Within RPBE//rev-vdW-DF2, the surface reaction RuCl2* + H* → RuCl* + HCl* on the Ru/Si-terminated (110) surface of CsCl-type RuSi (remark: this method puts whole depositions too far uphill) is found to have a reaction energy E_rxn, non-interacting separate adsorbates of 0.97 eV.

Within rev-vdW-DF2, CH3CH(C)NCHCNC(ads) → CH3CH(C)NCHC(ads) + CN(ads) on Ni(111) (remark: not checked against measurements) is found to have a reaction energy E_rxn, non-interacting separate adsorbates of -0.28 eV.

Within RPBE//rev-vdW-DF2, the reaction CH2CC* + O* → CHCC* + OH* on W(110) (remark: not checked against measurements) is found to have a reaction energy E_rxn, non-interacting separate adsorbates of 1.14 eV.

The reaction [C2F3O2]* + Hf(NMe2)4 → NMe2* + [C2F3O2]Hf(NMe2)3* (Hf(NMe2)4 = tetrakis(dimethylamido)hafnium) at a full inhibitor layer of CF3COOH (bound by CF3COOH + OH* → C2O2F3* + H2O; 4.2 per nm²), less one molecule per cell, on amorphous HfO2 with 6.7 OH per nm² (1.19 nm² cell) was studied in optB88-vdW//r2SCAN+rVV10 (remark: not checked against measurements; in the adsorbed product the ligand only bridges to the surface; one patch of a glass that a learned potential made), where its energy of the adsorbed products relative to the separated reactants equals -0.83 eV.

Within r2SCAN+rVV10//rev-vdW-DF2, bond cleavage in NHNH* yielding NHN* + H* on ε-TaN(10-11) terminated by N atoms (remark: not checked against measurements) is found to have a reaction energy E_rxn, non-interacting separate adsorbates of -0.44 eV.

Within optB88-vdW//rev-vdW-DF2, SiHI* → SiI* + H* on the Si-terminated NbSi2(10-12) surface (remark: not checked against measurements; a pose with a barely broken bond is lower) is found to have a reaction energy E_rxn, non-interacting separate adsorbates of -0.45 eV.

Within rev-vdW-DF2, the reaction Cu(dmap)* → Cu(CH3N(CH3)CH2C(CH3)O)* + H* on Cu(111) (dmap: 1-dimethylamino-2-propoxide) (remark: this method puts whole depositions too far uphill) is found to have a reaction energy E_rxn, non-interacting separate adsorbates of 0.36 eV.

Within r2SCAN+rVV10//rev-vdW-DF2, the reaction CCCCC* → CCCC* + C* on Si-terminated tetragonal MoSi2(112) (remark: not checked against measurements; the surface itself rearranges) is found to have a reaction energy E_rxn, non-interacting separate adsorbates of 0.96 eV.